[r2SCAN + spin-orbit coupling] hexagonal BiPO4 [P3121, trigonal], mobile holes (h⁺): thermoelectric power at 600 K and a carrier density of 1e+18 cm⁻³ = 794 μV K⁻¹, thermoelectric power at 600 K and a carrier density of 1e+19 cm⁻³ = 595 μV K⁻¹, thermoelectric power at 600 K and a carrier density of 1e+20 cm⁻³ = 397 μV K⁻¹, thermoelectric power at 600 K and a carrier density of 1e+21 cm⁻³ = 205 μV K⁻¹